Calculated properties

DFT (r2SCAN) gives tetragonal PtRh2W in I4/mmm, no. 139 an absorption of a small sphere in water (400 to 700 nm) of 6.5 μm²/μm³ and an absorption of a small sphere in water (700 to 1350 nm) of 3.6 μm²/μm³.

r2SCAN+rVV10 predicts that monoclinic AuLa4Se3 in P2/c, no. 13 has a calculated band gap of 0.00 eV.

DFT (r2SCAN) gives orthorhombic Ge2Mn5 in Ibam, no. 72 a mean Bader basin volume (Mn) of 12.7 Å³ and a mean Bader basin volume (Ge) of 19.2 Å³.

DFT (r2SCAN) gives Ni2Si in P-62m an interband ε2 (3 eV) of 9.2 and an interband ε2 (5 eV) of 8.9.

hybrid DFT (HSE06) gives monoclinic Cl4NaY in P2/c, no. 13 a calculated least direct gap of 6.13 eV and a calculated band gap with spin-orbit coupling of 6.04 eV.

DFT (r2SCAN) gives orthorhombic AlHfMo in Amm2, no. 38 a plasma frequency of 2.39 eV, a rms Fermi velocity of 2.22 ×10⁵ m/s, a resistivity times mean free path of 20.9 ×10⁻¹⁶ Ω m², a lowest plasma frequency of 2.28 eV, a highest plasma frequency of 2.45 eV and a resistivity times mean free path along best axis of 20.6 ×10⁻¹⁶ Ω m².

r2SCAN+rVV10 gives BaPdH2Cl8 in P-1 a quadrupole coupling size (H) of 0.119 MHz and a highest NQR line (H) of 0.090 MHz.

r2SCAN+rVV10 shifted to the HSE06 gap predicts that orthorhombic MgP2Rb2Zn in Ibam, no. 72 has a refractive index at long wavelengths of 2.55, an electronic permittivity of 6.52, a refractive index at 589 nm of 2.85, a birefringence at long wavelengths of 0.127, a birefringence at 589 nm of 0.218 and an onset of direct absorption at 1 per μm of 2.33 eV.